Calculated properties

GFN1-xTB (tight binding) predicts that PbSi4C5 (I-4) has a directional harmonic mean hole mass ⟨1/m_h*⟩⁻¹ of 0.841 mₑ, a shear modulus (VRH average) of 118.5 GPa, a VRH-averaged elastic modulus E of 292.9 GPa, a c11 of 318.1 GPa and a c12 of 105.5 GPa.
WC predicts that Pb3Hf2O7 (I4/mmm) has a directional harmonic mean hole mass ⟨1/m_h*⟩⁻¹ of 0.517 mₑ.
r2SCAN meta-GGA gives cubic potassium hexabromostannate(IV) (Fm-3m) (remark: doubtful) a directional harmonic mean hole mass ⟨1/m_h*⟩⁻¹ of 1.123 mₑ.
DFT (PBE) predicts that NaLaSn2O6 (P4/mmm) (remark: doubtful) has a directional harmonic mean hole mass ⟨1/m_h*⟩⁻¹ of 1.911 mₑ.
DFT (PBE) predicts that YSc2Al2N5 (R-3m) has a directional harmonic mean hole mass ⟨1/m_h*⟩⁻¹ of 0.448 mₑ.
DFT (PBEsol) gives MgZnAl4O8 (F-43m) ((111)-plane biaxial strain: +1.5%) a directional harmonic mean hole mass ⟨1/m_h*⟩⁻¹ of 1.024 mₑ, a strain energy per atom of 5.263 meV/atom and a mean in-plane normal stress in the tension-positive convention of 6.141 GPa.
DFT (PBEsol) predicts that double perovskite LiLa2TaO6 ((001)-plane biaxial strain: -1%) (remark: doubtful) has a directional harmonic mean hole mass ⟨1/m_h*⟩⁻¹ of 1.473 mₑ.
PBEsol+U gives titanium orthosilicate (P2) (remark: doubtful) a directional harmonic mean hole mass ⟨1/m_h*⟩⁻¹ of 1.964 mₑ.
PBE+D3(BJ) predicts that PAsO4 (Pnma) ((001)-plane biaxial strain: -1.6%) has a directional harmonic mean hole mass ⟨1/m_h*⟩⁻¹ of 2.675 mₑ, a strain energy per atom of 1.981 meV/atom and a mean in-plane normal stress in the tension-positive convention of -1.605 GPa.
DFT-LDA gives brannerite-type zinc metavanadate (C2/m) a directional harmonic mean hole mass ⟨1/m_h*⟩⁻¹ of 1.132 mₑ.
PW91 predicts that InGa2P3 (Cmc2_1) has a directional harmonic mean hole mass ⟨1/m_h*⟩⁻¹ of 0.189 mₑ.
r2SCAN meta-GGA gives Li5AgO2S (P4/mmm) (+1.5% [100] uniaxial strain, lateral dimensions fixed) a directional harmonic mean hole mass ⟨1/m_h*⟩⁻¹ of 1.162 mₑ.
WC gives a sheet of BiSbTe3 a directional harmonic mean hole mass ⟨1/m_h*⟩⁻¹ of 0.572 mₑ.
PBE+D3(BJ) predicts that Bi2Sb2Se3Te3 (R3m) (uniaxially strained by +1% along [11-20]) (remark: doubtful: the gap is so narrow that the bands may be inverted) has a directional harmonic mean hole mass ⟨1/m_h*⟩⁻¹ of 0.113 mₑ.
r2SCAN meta-GGA gives LuIn2GaO6 (R3) (remark: doubtful) a directional harmonic mean hole mass ⟨1/m_h*⟩⁻¹ of 4.035 mₑ.
r2SCAN meta-GGA gives Pb3Si3N8 (Pm) (remark: doubtful) a directional harmonic mean hole mass ⟨1/m_h*⟩⁻¹ of 1.784 mₑ.